Computed values

1. MoOCp adsorbed on Mo(110): optB88-vdW//rev-vdW-DF2 (remark: the same calculation in rev-vdW-DF2 missed its lab check) E_f (vs. Mo(s), CH4(g), H2O(g), H2(g)) 2.87 eV
2. (101)-oriented alpha-cristobalite SiO2 with 4.9 surface NH2 sites per nm², band of the antisymmetric C-H stretch of CH3 bonded to N (the higher in wavenumber of 2 such; 2 modes per cell) at the reacting site after the step N-H* + Hf(NEtMe)4 → N-Hf(NEtMe)3* + HNEtMe, in-plane cell area of 1.6 nm²: rev-vdW-DF2 (remark: one of several forms of this termination; the product may have lower forms) d_avg of the bonds involved in the stretching mode 1.103 Å